Calculated properties

PET-MAD (a learned potential) run on Si hopping along Si³⁺-O-C(for Si⁴⁺) at a Si(110)/SiO2 interface, model A (across 12: Si-O-Si 141°) finished: reaction energy ΔE for the diffusion step = -2.03 eV, energy barrier for the hop = 0.567 eV
DFT-HSE06 run on N hopping along CH2(for O)-Si⁴⁺-CH2(for O) at a Si(110)/SiO2 interface, model A (around 42: Si-O-Si 164° and 121°) at -1.2% strain finished: reaction energy ΔE for the diffusion step = -0.508 eV, energy barrier for the hop = 3.39 eV
r2SCAN (VASP, on a learned potential's structure) run on oxygen migration via Si³⁺–Si³⁺–O in model B of the Si(001)/SiO2 interface (entry 36, d(Si–Si) = 2.26 Å, ∠Si–O–Si = 145°) finished: reaction energy ΔE for the diffusion step = 6.18 eV, energy barrier for the hop = 6.74 eV
r2SCAN (VASP, on a learned potential's structure, mesh: 2) run on thallium hopping along O-Si⁴⁺-O at the +5.0%-strained Si(001)/SiO2 interface (model A, around site 30, Si-O-Si bond angles of 161° and 154°) finished: reaction energy ΔE for the diffusion step = 0.116 eV, energy barrier for the hop = 0.264 eV
PET-MAD (a learned potential) run on P atom jumping along the 152° Si³⁺–O–Si³⁺ linkage at site 36 of Si(111)/SiO2 interface model A at an applied strain of +6.0% finished: reaction energy ΔE for the diffusion step = -0.149 eV, energy barrier for the hop = 1.64 eV
r2SCAN (CP2K, on a learned potential's structure) run on N hopping along O-Si⁴⁺-S(for O) in amorphous SiO2, model A (around 79: Si-O-Si 137° and 138°) at -3.0% strain finished: reaction energy ΔE for the diffusion step = -1.96 eV, energy barrier for the hop = 1.52 eV
PET-MAD (a learned potential) run on S migration along the Si¹⁺–Si¹⁺–O path at the Si(110)/SiO2 interface (model D, entry 17, Si–Si distance 2.40 Å, Si–O–Si angle 128°) under +4.9% strain finished: reaction energy ΔE for the diffusion step = 2.48 eV, energy barrier for the hop = 3.65 eV
r2SCAN (CP2K, on a learned potential's structure) run on Rb hop NH (O site) → Si⁴⁺ → O in a-SiO2 (model A, around site 116, Si-O-Si = 154° and 141°) finished: reaction energy ΔE for the diffusion step = 0.723 eV, energy barrier for the hop = 2.91 eV